Simulation summary

Within LAK on r2SCAN+rVV10 geometries, 2H-phase MoSe2 (P63/mmc) with 4.17% Ta-for-Mo substitution (dopant concentration 6.7×10²⁰ cm⁻³) (neutral dopants periodically arranged in the layered bulk, cell fixed to the undoped r2SCAN+rVV10 one, spin-orbit interaction omitted) (remark: not checked against measurements; the sampled k-points may miss some valleys) is found to have a Fermi level below the valence band edge (undoped host with as many holes in jellium) of 0.293 eV.